Simulation summary

Calculations on C2Si3 (No. 8) with PET-OMAD-S (machine-learned potential) yield an enthalpy of formation of 0.4 eV atom⁻¹. With OFR2, we obtain for Al2Ga2AsSb3 (No. 8) (remark: doubtful: it includes the strain energy of another functional's geometry) an enthalpy of formation of -0.2 eV atom⁻¹. Calculations on In5Ag (No. 123) with LDA yield an enthalpy of formation of 0.0 eV atom⁻¹. With GGA-PBEsol, we obtain for SnCu2Ag (No. 40) an enthalpy of formation of 0.0 eV atom⁻¹. With AM05, we obtain for Cr2MoRu (R-3m) (remark: doubtful: it includes the strain energy of another functional's geometry) an enthalpy of formation of 0.2 eV atom⁻¹. Calculations on Bi2Li4RbCs (No. 25) with LDA yield an enthalpy of formation of -0.6 eV atom⁻¹. Calculations on TlLiRb2I4 (No. 10) with r²SCAN yield an enthalpy of formation of -1.5 eV atom⁻¹. With GGA-PBEsol, we obtain for InAuLaGe2 (No. 119) an enthalpy of formation of -0.5 eV atom⁻¹.